Computed values

Formula & Case & Theory & Remark & E_a(from adsorbed state, 250 °C) in the Arrhenius rate law [eV] & lg(k/s⁻¹) for the reaction starting from the adsorbed state, 250 °C & log10(k_−1/s⁻¹) for the reverse step at 250 °C & log10 of the reactive sticking coefficient at 250 °C \\
\hline
α-cristobalite SiO2(101) surface with 4.9 OCH3 groups per nm² & reaction OMe* + SiMe3(NMe2) → NMe2* + SiMe3(OMe) (SiMe3(NMe2) = (dimethylamino)trimethylsilane), 1.63 nm² periodic slab, gas held at 10 Pa & transition-state theory on rev-vdW-DF2//r2SCAN+rVV10 & this method missed its lab check on sticking probabilities; a lower, reacted state exists & 1.88 & -9.4 & -9.4 & -24.4 \\